DFT results

## CdBa2AsP (space group Cmc21, #36)
r2SCAN+rVV10 results
electron density of states mass: 0.21 m_e
effective density of conduction states at 300 K: 2.5e+18 per cm³
distance to the next conduction band: 0.62 eV
hole mass: 0.51 m_e
hole density of states mass: 0.56 m_e
effective density of valence states at 300 K: 1.1e+19 per cm³

## K2CsAs (space group Fm-3m, #225)
r2SCAN+rVV10 results
electron density of states mass: 0.19 m_e
effective density of conduction states at 300 K: 2.1e+18 per cm³
distance to the next conduction band: 0.75 eV
hole mass: 1.1 m_e
hole density of states mass: 11 m_e
effective density of valence states at 300 K: 9.6e+20 per cm³

## SnAgBaNaSe4 (space group I-4, #82)
r2SCAN+rVV10 results
electron density of states mass: 0.27 m_e
effective density of conduction states at 300 K: 3.4e+18 per cm³
distance to the next conduction band: 1.53 eV
hole mass: 0.90 m_e
hole density of states mass: 0.99 m_e
effective density of valence states at 300 K: 2.5e+19 per cm³

## ZnMnTe2 (space group P-4m2)
r2SCAN+rVV10 results
electron density of states mass: 0.67 m_e
effective density of conduction states at 300 K: 1.4e+19 per cm³
distance to the next conduction band of its spin: 0.39 eV
hole mass: 1.2 m_e
hole density of states mass: 2.7 m_e
effective density of valence states at 300 K: 1.1e+20 per cm³

## MnCsO2 (space group C2/c, #15)
r2SCAN+U results
electron density of states mass: 0.86 m_e
effective density of conduction states at 300 K: 2e+19 per cm³
distance to the next conduction band of its spin: 0.26 eV
hole mass: 5.9 m_e
hole density of states mass: 7.6 m_e
effective density of valence states at 300 K: 5.3e+20 per cm³

## O2Mn2F9 (space group C2/c, #15)
r2SCAN+U+rVV10 results
electron density of states mass: 22 m_e
effective density of conduction states at 300 K: 2.6e+21 per cm³
distance to the next conduction band of its spin: 0.00 eV
hole density of states mass: 16 m_e
effective density of valence states at 300 K: 1.6e+21 per cm³
distance to the next valence band of its spin: 0.00 eV

## CsRbO2Cl (space group Cm, #8)
r2SCAN+rVV10 results
electron density of states mass: 4.5 m_e
effective density of conduction states at 300 K: 2.4e+20 per cm³
distance to the next conduction band of its spin: 2.69 eV
distance to the conduction bottom of the other spin: 2.63 eV
hole mass: 5.3 m_e
hole density of states mass: 4.4 m_e

## NiZnP2O7 (space group P-1, #2)
r2SCAN+U results
electron density of states mass: 9.8 m_e
effective density of conduction states at 300 K: 7.6e+20 per cm³
distance to the next conduction band of its spin: 0.05 eV
hole mass: 26 m_e
hole density of states mass: 16 m_e
effective density of valence states at 300 K: 1.7e+21 per cm³